DFT results

| Compound | Symmetry | System | Method | Remark | Isotropic ⁵³Cr hyperfine coupling a [MHz] | Axial ⁵³Cr hyperfine coupling b (A∥ = a + 2b) [MHz] |
|---|---|---|---|---|---|---|
| monoclinic hafnium oxide | P2_1/c | Cr atom occupying a Hf lattice site, charge -2, spin 2, about C1 symmetry, nucleus: Cr with 4 O at 1.98 to 2.13 Å, part of the defect and with the most spin | HSE06 | transition-metal guests' couplings missed their lab check; the orbital term is left out, and may be large | 17.9 | -5.28 |
| diamond cubic Si | Fd-3m | Al on Si's site next to interstitial Cr, charge +1, spin 2, about Cs symmetry, nucleus: Cr with 1 Al at 2.48 Å and 9 Si at 2.53 to 2.83 Å, part of the defect and with the most spin | r2SCAN on HSE06 geometries | transition-metal guests' couplings missed their lab check; the orbital term is left out, and may be large; in a test radical the isotropic part was over 25% off the all-electron value | 6.89 | -2.37 |